Relaxed structures from a DFT study of Nb on W's site beside an adatom of H in free-standing monolayer 2H-WS2

They can include metastable forms and reference structures, such as a clean host or a free molecule. Learned potentials proposed many of the starting structures, and made any amorphous part.

A slab (HNbS72W35, charge +1, net moment 1 μB), relaxed in HSE06:
109
Lattice="18.9535 0 0 -9.4768 16.4142 0 0 0 19" pbc="T T F"
S 3.162 1.827 7.318
S 6.321 1.821 7.308
S 9.473 1.825 7.309
S 12.634 1.826 7.317
S 15.79 1.828 7.323
S -0.001 1.87 7.302
S -1.583 4.573 7.313
S 1.586 4.569 7.312
S 4.737 4.561 7.309
S 7.899 4.561 7.307
S 11.055 4.557 7.309
S 14.208 4.562 7.312
S -3.159 7.296 7.308
S -0.003 7.299 7.306
S 3.161 7.301 7.305
S 6.319 7.291 7.309
S 9.473 7.293 7.309
S 12.636 7.296 7.308
S -4.739 10.028 7.307
S -1.577 10.033 7.305
S 1.58 10.029 7.306
S 4.733 10.026 7.31
S 7.898 10.029 7.317
S 11.057 10.023 7.313
S 6.308 12.748 7.314
S -6.31 12.759 7.315
S -3.154 12.762 7.306
S -0.002 12.766 7.306
S 3.158 12.767 7.313
S 9.477 12.756 7.322
S -7.856 15.478 7.301
S -4.729 15.501 7.313
S -1.574 15.502 7.306
S 1.575 15.5 7.31
S 4.716 15.501 7.313
S 7.868 15.486 7.358
Nb 0.056 0.028 8.889
W 3.176 0 8.877
W 9.477 -0.001 8.868
W 12.62 -0.001 8.877
W 15.73 0.015 8.886
W 4.746 2.737 8.87
W 7.896 2.739 8.867
W 11.05 2.735 8.871
W 14.213 2.744 8.877
W -1.586 2.759 8.879
W 1.585 2.751 8.876
W 0.003 5.482 8.87
W 3.162 5.485 8.868
W 6.318 5.468 8.867
W 9.477 5.47 8.868
W 12.631 5.476 8.869
W 15.788 5.477 8.87
W -4.736 8.207 8.867
W -1.58 8.213 8.866
W 1.579 8.207 8.866
W 4.739 8.204 8.868
W 7.895 8.203 8.871
W 11.055 8.2 8.869
W -6.314 10.935 8.871
W -3.157 10.939 8.866
W 0.002 10.942 8.865
W 3.154 10.94 8.869
W 6.307 10.928 8.876
W 9.483 10.934 8.877
W 7.883 13.617 8.886
W -7.888 13.662 8.88
W -4.725 13.672 8.87
W -1.579 13.679 8.866
W 1.573 13.675 8.869
W 4.734 13.674 8.876
W -3.149 16.411 8.868
S 3.17 1.831 10.43
S 6.324 1.822 10.428
S 9.47 1.824 10.428
S 12.626 1.83 10.433
S 15.786 1.845 10.44
S -1.582 4.584 10.433
S 1.588 4.577 10.429
S 4.738 4.563 10.427
S 7.898 4.561 10.428
S 11.053 4.559 10.429
S 14.206 4.571 10.432
S -3.158 7.3 10.427
S -0.003 7.303 10.427
S 3.159 7.302 10.429
S 6.317 7.289 10.428
S 9.474 7.291 10.429
S 12.637 7.297 10.428
S -4.735 10.027 10.428
S -1.577 10.033 10.426
S 1.577 10.028 10.427
S 4.726 10.02 10.431
S 7.897 10.02 10.433
S 11.064 10.017 10.431
S 6.294 12.736 10.444
S 9.49 12.744 10.441
S -6.3 12.754 10.432
S -3.151 12.76 10.428
S -0.005 12.764 10.427
S 3.15 12.762 10.43
S -4.72 15.499 10.429
S -1.574 15.501 10.429
S 1.566 15.496 10.432
S 4.699 15.493 10.445
S 7.865 15.484 10.364
S 0.004 1.89 10.459
S -7.836 15.472 10.461
H 7.684 15.383 11.699
